Simulation summary

At the r²SCAN+rVV10 level, LiZr<sub>2</sub>Rh<sub>2</sub>CuSn<sub>2</sub> (R3m, No. 160) (temperature: 300) shows a lattice thermal conductivity along the most conductive direction at room temperature (BTE, r2SCAN) of 1.91 W m⁻¹ K⁻¹, an isotopically pure average lattice thermal conductivity at room temperature (r2SCAN, BTE) of 1.85 W m⁻¹ K⁻¹, a four-phonon scattering rate of heat-carrying phonons normalized to their total rate at room temperature (Boltzmann equation, r2SCAN functional) of 22.6 %, a phonon mean free path at which the normalized cumulative κ<sub>L</sub> reaches 0.5 (BTE with r2SCAN, T = 300 K) of 10.2 nm, a lattice thermal conductivity along the a axis at room temperature from the Boltzmann transport equation with r2SCAN of 1.80 W m⁻¹ K⁻¹ and a component of the lattice thermal conductivity tensor along b at room temperature (DFT-r2SCAN, BTE) of 1.80 W m⁻¹ K⁻¹.
According to r²SCAN, Ca3Sb2 (Pnma) (temperature: 300) has a lattice thermal conductivity along the most conductive direction at room temperature (BTE, r2SCAN) of 2.08 W m⁻¹ K⁻¹, an isotopically pure average lattice thermal conductivity at room temperature (r2SCAN, BTE) of 1.71 W m⁻¹ K⁻¹, a four-phonon scattering rate of heat-carrying phonons normalized to their total rate at room temperature (Boltzmann equation, r2SCAN functional) of 5.3 %, a phonon mean free path at which the normalized cumulative κ<sub>L</sub> reaches 0.5 (BTE with r2SCAN, T = 300 K) of 19.6 nm, a lattice thermal conductivity along the a axis at room temperature from the Boltzmann transport equation with r2SCAN of 1.65 W m⁻¹ K⁻¹ and a component of the lattice thermal conductivity tensor along b at room temperature (DFT-r2SCAN, BTE) of 2.08 W m⁻¹ K⁻¹.
According to r²SCAN+rVV10, MgSe<sub>2</sub> (Pnnm, No. 58) (temperature: 300) has a lattice thermal conductivity along the most conductive direction at room temperature (BTE, r2SCAN) of 9.02 W m⁻¹ K⁻¹, an isotopically pure average lattice thermal conductivity at room temperature (r2SCAN, BTE) of 6.87 W m⁻¹ K⁻¹, a four-phonon scattering rate of heat-carrying phonons normalized to their total rate at room temperature (Boltzmann equation, r2SCAN functional) of 13.4 %, a phonon mean free path at which the normalized cumulative κ<sub>L</sub> reaches 0.5 (BTE with r2SCAN, T = 300 K) of 25.5 nm, a lattice thermal conductivity along the a axis at room temperature from the Boltzmann transport equation with r2SCAN of 5.77 W m⁻¹ K⁻¹ and a component of the lattice thermal conductivity tensor along b at room temperature (DFT-r2SCAN, BTE) of 4.92 W m⁻¹ K⁻¹.
At the r²SCAN level, HfZrO<sub>3</sub>S (P2<sub>1</sub>/c, No. 14) (temperature: 300) shows a lattice thermal conductivity along the most conductive direction at room temperature (BTE, r2SCAN) of 6.15 W m⁻¹ K⁻¹, an isotopically pure average lattice thermal conductivity at room temperature (r2SCAN, BTE) of 4.98 W m⁻¹ K⁻¹, a four-phonon scattering rate of heat-carrying phonons normalized to their total rate at room temperature (Boltzmann equation, r2SCAN functional) of 3.5 %, a phonon mean free path at which the normalized cumulative κ<sub>L</sub> reaches 0.5 (BTE with r2SCAN, T = 300 K) of 23.7 nm, a lattice thermal conductivity along the a axis at room temperature from the Boltzmann transport equation with r2SCAN of 3.07 W m⁻¹ K⁻¹ and a component of the lattice thermal conductivity tensor along b at room temperature (DFT-r2SCAN, BTE) of 5.64 W m⁻¹ K⁻¹.
At the r²SCAN level, HfZrO4 (Cmmm) (temperature: 300, grain: 20) shows a lattice thermal conductivity along the most conductive direction at room temperature (BTE, r2SCAN) of 27.52 W m⁻¹ K⁻¹, an isotopically pure average lattice thermal conductivity at room temperature (r2SCAN, BTE) of 20.05 W m⁻¹ K⁻¹, a four-phonon scattering rate of heat-carrying phonons normalized to their total rate at room temperature (Boltzmann equation, r2SCAN functional) of 6.0 %, a phonon mean free path at which the normalized cumulative κ<sub>L</sub> reaches 0.5 (BTE with r2SCAN, T = 300 K) of 35.2 nm, a lattice thermal conductivity along the a axis at room temperature from the Boltzmann transport equation with r2SCAN of 15.19 W m⁻¹ K⁻¹ and a component of the lattice thermal conductivity tensor along b at room temperature (DFT-r2SCAN, BTE) of 16.86 W m⁻¹ K⁻¹.
According to r²SCAN, marcasite-type FeSe<sub>2</sub> has a lattice thermal conductivity along the most conductive direction at room temperature (BTE, r2SCAN) of 29.49 W m⁻¹ K⁻¹.
At the r²SCAN level, CuGaSi2As4 (I-4) (temperature: 300) shows a lattice thermal conductivity along the most conductive direction at room temperature (BTE, r2SCAN) of 28.09 W m⁻¹ K⁻¹, an isotopically pure average lattice thermal conductivity at room temperature (r2SCAN, BTE) of 27.83 W m⁻¹ K⁻¹, a four-phonon scattering rate of heat-carrying phonons normalized to their total rate at room temperature (Boltzmann equation, r2SCAN functional) of 9.9 %, a phonon mean free path at which the normalized cumulative κ<sub>L</sub> reaches 0.5 (BTE with r2SCAN, T = 300 K) of 322.4 nm, a lattice thermal conductivity along the a axis at room temperature from the Boltzmann transport equation with r2SCAN of 28.09 W m⁻¹ K⁻¹ and a component of the lattice thermal conductivity tensor along b at room temperature (DFT-r2SCAN, BTE) of 28.09 W m⁻¹ K⁻¹.
At the r²SCAN level, ordered KMg<sub>0.75</sub>Zn<sub>0.25</sub>As (P-42m, No. 111) (temperature: 300) shows a lattice thermal conductivity along the most conductive direction at room temperature (BTE, r2SCAN) of 3.46 W m⁻¹ K⁻¹, an isotopically pure average lattice thermal conductivity at room temperature (r2SCAN, BTE) of 2.77 W m⁻¹ K⁻¹, a four-phonon scattering rate of heat-carrying phonons normalized to their total rate at room temperature (Boltzmann equation, r2SCAN functional) of 10.0 %, a phonon mean free path at which the normalized cumulative κ<sub>L</sub> reaches 0.5 (BTE with r2SCAN, T = 300 K) of 21.0 nm, a lattice thermal conductivity along the a axis at room temperature from the Boltzmann transport equation with r2SCAN of 3.46 W m⁻¹ K⁻¹ and a component of the lattice thermal conductivity tensor along b at room temperature (DFT-r2SCAN, BTE) of 3.46 W m⁻¹ K⁻¹.
According to r²SCAN, Li<sub>2</sub>MgSi (F-43m, No. 216) (temperature: 300) has a lattice thermal conductivity along the most conductive direction at room temperature (BTE, r2SCAN) of 3.34 W m⁻¹ K⁻¹, an isotopically pure average lattice thermal conductivity at room temperature (r2SCAN, BTE) of 3.37 W m⁻¹ K⁻¹, a four-phonon scattering rate of heat-carrying phonons normalized to their total rate at room temperature (Boltzmann equation, r2SCAN functional) of 15.0 %, a phonon mean free path at which the normalized cumulative κ<sub>L</sub> reaches 0.5 (BTE with r2SCAN, T = 300 K) of 7.9 nm, a lattice thermal conductivity along the a axis at room temperature from the Boltzmann transport equation with r2SCAN of 3.34 W m⁻¹ K⁻¹ and a component of the lattice thermal conductivity tensor along b at room temperature (DFT-r2SCAN, BTE) of 3.34 W m⁻¹ K⁻¹.
At the r²SCAN level, KSi<sub>2</sub>As<sub>3</sub> (C2/c, No. 15) (temperature: 300) shows a lattice thermal conductivity along the most conductive direction at room temperature (BTE, r2SCAN) of 1.73 W m⁻¹ K⁻¹, an isotopically pure average lattice thermal conductivity at room temperature (r2SCAN, BTE) of 1.32 W m⁻¹ K⁻¹, a four-phonon scattering rate of heat-carrying phonons normalized to their total rate at room temperature (Boltzmann equation, r2SCAN functional) of 21.4 %, a phonon mean free path at which the normalized cumulative κ<sub>L</sub> reaches 0.5 (BTE with r2SCAN, T = 300 K) of 8.8 nm, a lattice thermal conductivity along the a axis at room temperature from the Boltzmann transport equation with r2SCAN of 1.73 W m⁻¹ K⁻¹ and a component of the lattice thermal conductivity tensor along b at room temperature (DFT-r2SCAN, BTE) of 1.72 W m⁻¹ K⁻¹.
According to r²SCAN, GePoO<sub>4</sub> (I4<sub>1</sub>/a, No. 88) (temperature: 300) has a lattice thermal conductivity along the most conductive direction at room temperature (BTE, r2SCAN) of 3.80 W m⁻¹ K⁻¹, an isotopically pure average lattice thermal conductivity at room temperature (r2SCAN, BTE) of 3.51 W m⁻¹ K⁻¹, a four-phonon scattering rate of heat-carrying phonons normalized to their total rate at room temperature (Boltzmann equation, r2SCAN functional) of 9.8 %, a phonon mean free path at which the normalized cumulative κ<sub>L</sub> reaches 0.5 (BTE with r2SCAN, T = 300 K) of 5.9 nm, a lattice thermal conductivity along the a axis at room temperature from the Boltzmann transport equation with r2SCAN of 3.80 W m⁻¹ K⁻¹ and a component of the lattice thermal conductivity tensor along b at room temperature (DFT-r2SCAN, BTE) of 3.80 W m⁻¹ K⁻¹.
At the r²SCAN+rVV10 level, ordered Sn<sub>0.4</sub>Ge<sub>0.6</sub>Te (R3m, No. 160) (temperature: 300) shows a lattice thermal conductivity along the most conductive direction at room temperature (BTE, r2SCAN) of 1.86 W m⁻¹ K⁻¹, an isotopically pure average lattice thermal conductivity at room temperature (r2SCAN, BTE) of 1.64 W m⁻¹ K⁻¹, a four-phonon scattering rate of heat-carrying phonons normalized to their total rate at room temperature (Boltzmann equation, r2SCAN functional) of 16.0 %, a phonon mean free path at which the normalized cumulative κ<sub>L</sub> reaches 0.5 (BTE with r2SCAN, T = 300 K) of 7.1 nm, a lattice thermal conductivity along the a axis at room temperature from the Boltzmann transport equation with r2SCAN of 1.86 W m⁻¹ K⁻¹ and a component of the lattice thermal conductivity tensor along b at room temperature (DFT-r2SCAN, BTE) of 1.86 W m⁻¹ K⁻¹.